Computed values

- a-In–Ga–Zn–O with cation ratio In:Ga:Zn = 2:1:3, Zn atom (bonded to 4 O; 3.97 Å from the defect) at an O vacancy holding two H (charge 0; as two H on metals; the missing O was bonded to 3 In and 1 Zn; nearest metals In at 2.0 Å, In at 2.1 Å, Zn at 2.5 Å, In at 2.6 Å and Zn at 3.2 Å): LAK on r2SCAN geometries (remark: such values missed their lab check; a learned potential made the glass) quadrupole coupling C_Q of ⁶⁷Zn -26.4 MHz
- amorphous Ga-Zn oxide (Ga:Zn = 1:2), Zn atom (bonded to 3 O at 1.83 to 1.94 Å), defect-free, quenched sample 4: HSE06 on r2SCAN geometries (remark: such values missed their lab check; a learned potential made the glass) quadrupole coupling C_Q of ⁶⁷Zn 54.1 MHz
- amorphous In-Ga-Zn oxide (In:Ga:Zn = 1:3:6), Zn atom (bonded to 4 O at 1.95 to 2.06 Å), defect-free, quenched sample 8: r2SCAN meta-GGA (remark: such values missed their lab check; a learned potential made the glass) quadrupole coupling C_Q of ⁶⁷Zn 8.6 MHz, field-gradient asymmetry η 0.51
- a-InZnO (In:Zn = 1:2), Zn atom (bonded to 4 O; 2.71 Å from the defect) at an O vacancy holding one H (charge -1; as H on metal; the missing O was bonded to 2 In and 2 Zn; nearest metals Zn at 1.9 Å, In at 2.1 Å, In at 2.3 Å, Zn at 2.7 Å and Zn at 3.2 Å): LAK on r2SCAN geometries (remark: such values missed their lab check; a learned potential made the glass; it may ionize in a larger cell; metals trap two of the electrons, and in HSE06 such forms are almost never as stable as charge +1) quadrupole coupling C_Q of ⁶⁷Zn 25.7 MHz
- a-InZnO (In:Zn = 1:5), Zn atom (bonded to 4 O; 2.54 Å from the defect) at interstitial H (charge -1; as a hydroxyl; nearest metals Zn at 2.4 Å, Zn at 2.4 Å, Zn at 2.5 Å, Zn at 2.6 Å and Zn at 2.6 Å): HSE06 on r2SCAN geometries (remark: such values missed their lab check; a learned potential made the glass; it may ionize in a larger cell; metals trap two of the electrons, and in HSE06 such forms are almost never as stable as charge +1; includes a lasting rearrangement of the glass) quadrupole coupling C_Q of ⁶⁷Zn 18.4 MHz
- a-GaZnO (Ga:Zn = 1:5), Zn atom (bonded to 4 O; 3.31 Å from the defect) at an O vacancy with one H 2.1 Å away (charge -1; as H on metal; the missing O was bonded to 1 Ga and 2 Zn; the metals nearest to the vacant site are Ga at 1.4 Å, Zn at 1.7 Å, Zn at 1.7 Å, Zn at 2.9 Å and Ga at 3.2 Å): r2SCAN meta-GGA (remark: such values missed their lab check; a learned potential made the glass; metals trap two of the electrons, and in HSE06 such forms are almost never as stable as charge +1) quadrupole coupling C_Q of ⁶⁷Zn 8.6 MHz, field-gradient asymmetry η 0.86
- a-InZnO (In:Zn = 1:3), Zn atom (bonded to 5 O at 2.02 to 2.13 Å), non-defective cell, melt-quench realization 5: HSE06 on r2SCAN geometries (remark: such values missed their lab check; a learned potential made the glass; the sign means little, as η is near 1) quadrupole coupling C_Q of ⁶⁷Zn 5.1 MHz
- a-GaZnO (Ga:Zn = 1:1), Zn atom (bonded to 4 O; 2.36 Å from the defect) at interstitial H (charge -1; as a hydroxyl; nearest metals Zn at 2.2 Å, Zn at 2.4 Å, Ga at 2.5 Å, Ga at 3.0 Å and Ga at 3.0 Å): HSE06 on r2SCAN geometries (remark: such values missed their lab check; a learned potential made the glass; metals trap two of the electrons; includes a lasting rearrangement of the glass) quadrupole coupling C_Q of ⁶⁷Zn 14.0 MHz
- amorphous In-Zn oxide (In:Zn = 2:1), Zn atom (bonded to 5 O at 1.99 to 2.27 Å), defect-free, quenched sample 4: HSE06 on r2SCAN geometries (remark: such values missed their lab check; a learned potential made the glass) quadrupole coupling C_Q of ⁶⁷Zn 14.3 MHz
- a-InZnO (In:Zn = 1:1), Zn atom (bonded to 4 O; 3.05 Å from the defect) (the higher in coupling of 2 such) at interstitial H (charge +1; as a hydroxyl; nearest metals In at 2.6 Å, In at 2.7 Å, In at 2.8 Å, Zn at 3.0 Å and In at 3.1 Å): LAK on r2SCAN geometries (remark: such values missed their lab check; a learned potential made the glass) quadrupole coupling C_Q of ⁶⁷Zn 21.4 MHz
- a-In–Ga–Zn–O with cation ratio In:Ga:Zn = 1:1:4, Zn atom (bonded to 4 O; to 5 O without the defect; 2.07 Å from the defect) at an O vacancy with one H 3.4 Å away (charge -1; as H on metal; the missing O was bonded to 1 Ga and 2 Zn; the metals nearest to the vacant site are Zn at 1.6 Å, Zn at 1.7 Å, Zn at 2.1 Å, Zn at 2.2 Å and Zn at 3.3 Å): r2SCAN meta-GGA (remark: such values missed their lab check; a learned potential made the glass; it may ionize in a larger cell; metals trap two of the electrons, and in HSE06 such forms are almost never as stable as charge +1; includes a lasting rearrangement of the glass) quadrupole coupling C_Q of ⁶⁷Zn 33.3 MHz, field-gradient asymmetry η 0.63
- a-In–Ga–Zn–O with cation ratio In:Ga:Zn = 1:3:2, Zn atom (bonded to 4 O; 3.19 Å from the defect) at an O vacancy holding one H (charge +1; as H on metal; the missing O was bonded to 2 In and 1 Ga; nearest metals In at 1.9 Å, In at 2.1 Å, Ga at 2.8 Å, Zn at 3.3 Å and Ga at 3.4 Å): HSE06 on r2SCAN geometries (remark: such values missed their lab check; a learned potential made the glass) quadrupole coupling C_Q of ⁶⁷Zn 30.2 MHz
- a-In–Ga–Zn–O with cation ratio In:Ga:Zn = 2:3:1, Zn atom (bonded to 4 O at 1.88 to 2.31 Å), non-defective cell, melt-quench realization 5: HSE06 on r2SCAN geometries (remark: such values missed their lab check; a learned potential made the glass) quadrupole coupling C_Q of ⁶⁷Zn 38.1 MHz
- amorphous InGaZnO4 of low density (5.24 g/cm³), Zn atom (with a share of the trapped electrons; neighbours O at 1.95, 2.00 and 2.27 Å; nearest metal Ga at 2.35 Å; 2.57 Å from the defect) at interstitial H (charge -1; as a hydroxyl; nearest metals Zn at 2.6 Å, In at 2.7 Å, Ga at 3.4 Å, Ga at 3.5 Å and Zn at 3.6 Å): HSE06 on r2SCAN geometries (remark: such values missed their lab check; a learned potential made the glass; metals trap two of the electrons, and in HSE06 such forms are almost never as stable as charge +1; includes a lasting rearrangement of the glass) quadrupole coupling C_Q of ⁶⁷Zn -31.1 MHz, field-gradient asymmetry η 0.85
- a-GaZnO (Ga:Zn = 2:1), Zn atom (bonded to 4 O; 3.21 Å from the defect) at interstitial H (charge -1; as a hydroxyl; nearest metals Ga at 2.4 Å, Zn at 2.5 Å, Zn at 3.1 Å, Ga at 3.1 Å and Zn at 3.2 Å): HSE06 on r2SCAN geometries (remark: such values missed their lab check; a learned potential made the glass; it may ionize in a larger cell; metals trap two of the electrons) quadrupole coupling C_Q of ⁶⁷Zn 21.2 MHz
- a-GaZnO (Ga:Zn = 5:1), Zn atom (neighbours O at 1.98, 2.02, 2.16 and 2.18 Å; H at 1.68 Å; nearest metal Ga at 2.75 Å; 1.68 Å from the defect) at interstitial H (charge -1; as H on metal; nearest metals Zn at 1.7 Å, Ga at 1.7 Å, Zn at 2.8 Å, Ga at 3.1 Å and Ga at 3.1 Å): HSE06 on r2SCAN geometries (remark: such values missed their lab check; a learned potential made the glass; usually not the lowest form at this charge) quadrupole coupling C_Q of ⁶⁷Zn 20.3 MHz, field-gradient asymmetry η 0.34
- a-In–Ga–Zn–O with cation ratio In:Ga:Zn = 1:1:2, Zn atom (bonded to 4 O at 1.92 to 2.00 Å), non-defective cell, melt-quench realization 8: HSE06 on r2SCAN geometries (remark: such values missed their lab check; a learned potential made the glass; the sign means little, as η is near 1) quadrupole coupling C_Q of ⁶⁷Zn 14.3 MHz
- a-In–Ga–Zn–O with cation ratio In:Ga:Zn = 1:2:1, Zn atom (bonded to 4 O; 3.45 Å from the defect) at an O vacancy holding one H (charge +1; as H on metal; the missing O was bonded to 1 In and 2 Ga; nearest metals Ga at 1.6 Å, Ga at 2.8 Å, In at 2.8 Å, In at 2.9 Å and Zn at 3.2 Å): HSE06 on r2SCAN geometries (remark: such values missed their lab check; a learned potential made the glass) quadrupole coupling C_Q of ⁶⁷Zn 25.2 MHz